Calculated properties

| Compound | Symmetry | System | Method | Remark | Result |
|---|---|---|---|---|---|
| decomposition of surface-bound CHCHCCHCHC to surface-bound CCHCHCCHC and hydrogen adatom on Ni(111) | - | - | rev-vdW-DF2 | this method missed its lab check | barrier height from the adsorbed reactant to the transition state 0.64 eV |
| NiSi | Pnma | Mg on Si's site, rich limits set by the pure elements or spontaneous vacancies, ignoring other compounds | RPBE on r2SCAN geometries | not checked against measurements | heat of solution of bulk magnesium at the Ni-rich limit -0.42 eV; heat of solution of bulk magnesium at the Si-rich limit 0.50 eV |
| the aqueous conversion of [Ge(C6H5O7)(OH)2(H2O)]⁻ (octahedral, singlet, ligand bound by 1 alcohol O and 2 carboxyl O, protonated at carboxyl O) to [Ge(C6H5O7)(OH)2]⁻ (square pyramidal, singlet, ligand bound by 1 alcohol O and 2 carboxyl O, protonated at carboxyl O) | - | balanced by liquid water; ligand, in any protonation state: citrate | PBE0-D3(BJ)/SMD//B3LYP-D4 with no outer waters | not checked against measurements | standard free energy change ΔG° at 25 °C 5.1 kJ mol⁻¹ |
| gas-phase dissociative electron attachment e⁻ + Ga(EtCp)Me2 → Ga(EtCp)Me + CH3⁻ | - | - | ωB97M-V//ωB97X-D3(BJ) | not checked against measurements | Eth (thermochemical, 0 K) 3.07 eV |
| beta-Si3N4 | P63/m | Cr on Si's site, in its lowest form at each charge | DFT-HSE06 | not checked against measurements | relaxation volume at charge -2, Fermi level at the top of the valence band 11.4 Å³; relaxation volume (charge state -2, electron reservoir at the CBM) 7.0 Å³ |
| amorphous SiO2 with 4.1 OH per nm² | - | etch step (*O)SiF3 + CF4(g) → *OCF3 + SiF4(g) (CF4 breaking the last Si-O back bond; once the site has reacted with 2 HF), at the Si that starts bonded to F at 1.56, F at 1.57, F at 1.57 and O at 1.60 Å, whose 1.60 Å bond breaks, 1.45 nm² cell | r2SCAN+rVV10 | one patch of a glass that a learned potential made; one site of one small amorphous model; the surface is metastable, as it has a lower form | Si-F distance at the transition state (a bond that the reaction forms) 1.68 Å; O-C distance at the transition state (a bond that the reaction forms) 2.59 Å; scissile F–C bond length in the transition structure 2.37 Å; scissile Si–O bond length in the transition structure 1.68 Å |
| Al | Fm-3m | Os on Al's site at the intrinsic stacking fault on (111) | r2SCAN (VASP) | not checked against measurements; the reference site may not be converged | E_seg at the site nearest the fault plane, negative for binding 0.086 eV; minimum segregation energy among sites near the fault, negative if attractive -0.088 eV |
| ring-opening reaction of cyclo[CCCHCHCHCH]* to adsorbed CCHCHCHCHC over Rh(111) | - | - | r2SCAN+rVV10//rev-vdW-DF2 | the same calculation in rev-vdW-DF2 missed its lab check; the barrier may be too low, as DFT didn't follow the whole path; the slab's lower magnetic state isn't used | barrier height from the adsorbed reactant to the transition state 0.78 eV |
| amorphous multicomponent oxide with In, Ga and Zn cations in a mole ratio of 2:2:1 | - | O atom (bonded to 2 In and 1 Ga; 2.94 Å from the defect) at interstitial H (charge -1; as a hydroxyl; nearest metals In at 2.6 Å, In at 2.8 Å, In at 2.9 Å, Ga at 3.0 Å and In at 3.1 Å) | DFT-r2SCAN | such values missed their lab check; a learned potential made the glass; the structure isn't a minimum in HSE06; metals trap two of the electrons, and in HSE06 such forms are almost never as stable as charge +1; includes a lasting rearrangement of the glass | oxygen-17 quadrupolar coupling C_Q 4.66 MHz; electric-field-gradient (EFG) asymmetry η 0.35 |
| monoclinic hafnium oxide | P21/c, No. 14 | La_{Hf}–Vac_{O} pair, charge -2, spin 1/2, on the O site with 3 Hf at a mean 2.08 Å, about C1 symmetry, nucleus: Hf with 6 O at 2.13 to 2.44 Å, with the most spin | DD-PBE0 on HSE06 geometries | hardly checked against measurements for such a metal; the orbital term is left out, and may be large; the isotropic part lacks core polarization | isotropic hyperfine coupling constant of ¹⁷⁷Hf 85.0 MHz; dipolar ¹⁷⁷Hf hyperfine coupling constant T (A∥ = a_iso + 2T) -9.16 MHz |
| beta-gallium oxide | C2/m, No. 12 | Vac_{Ga}, q = +2, S = 3/2, 4-fold coordinated Ga site with a mean O–Ga distance of 1.84 Å, approximate C1 symmetry | DFT-HSE06 | a lower, rearranged state exists; the state is in doubt; the ground state is unsure | summed spin population Σρ(Ga) -0.05 electrons; summed spin population Σρ(O) 3.05 electrons |
| amorphous multicomponent oxide with In, Ga and Zn cations in a mole ratio of 5:1:3 | - | O atom (bonded to 2 In and 1 Zn; to 1 In and 2 Zn without the defect; 2.85 Å from the defect) at interstitial H (charge -1; as a hydroxyl; nearest metals Zn at 2.4 Å, In at 2.6 Å, Zn at 2.6 Å, In at 2.7 Å and Zn at 2.9 Å) | DFT-r2SCAN | not checked against measurements; a learned potential made the glass; it may ionize in a larger cell; metals trap two of the electrons, and in HSE06 such forms are almost never as stable as charge +1; includes a lasting rearrangement of the glass; without the cell's charged background, about 0.2 eV higher per unit of positive charge; with the core hole its sign may differ | initial-state ΔBE(O 1s) vs. the O mean in the defect-free film -1.04 eV; ΔEB(O 1s, initial state) with respect to the same site in the defect-free cell -0.46 eV |